Simulation summary

Sb in the Ir matrix at +0.9 GPa and a temperature of 800 °C
functional: LDA
remark: positive pressure is hydrostatic tension
impurity–vacancy binding energy: 0.524 eV
relaxation volume V_rel of the solute atom: 4.91 Å3
attempt frequency Γ0: 2.29 THz
decimal logarithm of the solute diffusion coefficient in square centimetres per second: -18.96

Sb in Ag at 290 °C and +1 GPa
functional: LDA
remark: positive pressure is hydrostatic tension
impurity–vacancy binding energy: 0.381 eV
energy barrier for exchange: 0.529 eV
decimal logarithm of the solute diffusion coefficient in square centimetres per second: -15.57

Sb in Cu at 355 °C
functional: DFT (PBEsol)
impurity–vacancy binding energy: 0.471 eV
energy barrier for exchange: 0.455 eV

Sn in the Cu matrix at −1.5 GPa and a temperature of 400 °C
functional: DFT (PBEsol)
remark: positive pressure is hydrostatic tension
impurity–vacancy binding energy: 0.377 eV
relaxation volume V_rel of the solute atom: 10.0 Å3
attempt frequency Γ0: 3.15 THz

Tl-doped Cu (dilute limit, 200 °C)
functional: LDA
impurity–vacancy binding energy: 0.479 eV
energy barrier for exchange: 0.316 eV
relaxation volume V_rel of the solute atom: 11.8 Å3
decimal logarithm of the solute diffusion coefficient in square centimetres per second: -20.52

Tl in the Ir matrix at +1.5 GPa and a temperature of 800 °C
functional: DFT (PBEsol)
remark: positive pressure is hydrostatic tension
impurity–vacancy binding energy: 0.615 eV
relaxation volume V_rel of the solute atom: 6.06 Å3
attempt frequency Γ0: 1.98 THz

In in the Ag matrix at −1.5 GPa and a temperature of 505 °C
functional: DFT (PBEsol)
remark: positive pressure is hydrostatic tension
impurity–vacancy binding energy: 0.0961 eV
energy barrier for exchange: 0.505 eV
attempt frequency Γ0: 1.95 THz

Pb in the Ag matrix at −0.8 GPa and a temperature of 100 °C
functional: LDA
remark: positive pressure is hydrostatic tension
impurity–vacancy binding energy: 0.443 eV
energy barrier for exchange: 0.385 eV
relaxation volume V_rel of the solute atom: 9.65 Å3
decimal logarithm of the solute diffusion coefficient in square centimetres per second: -23.71